Simulation summary

rhombohedral BaCeO2F2 (R3m); PBE; theoretical bandgap energy 1.87 eV
bridgmanite (magnesium metasilicate); r2SCAN; theoretical bandgap energy 6.71 eV; vs lab value: MgSiO3 (enstatite, Pbca): band gap 8.8 eV (300 K, normal-incidence specular reflectance)
tetragonal TiWO5 (I4mm); PBE; theoretical bandgap energy 0.69 eV
B1 lithium bromide; HSE06; theoretical bandgap energy 6.12 eV; vs lab value: band gap 7.6 eV (rock salt, mostly low-temperature values)
monoclinic Sn2Si3 (Cm), (001) plane strained biaxially by +2%; r2SCAN (remark: doubtful: the gap is so narrow that the bands may be crossed or inverted); theoretical bandgap energy 0.13 eV
chromium(III) iodide, 2D sheet; HSEsol; theoretical bandgap energy 2.12 eV
tetragonal In2NiF4 (I4/mmm); HSE06 (remark: not the ground state); theoretical bandgap energy 3.26 eV
rhombohedral KCrSe2 (R-3m), (0001) plane strained biaxially by +1.5%; SCAN; theoretical bandgap energy 1.36 eV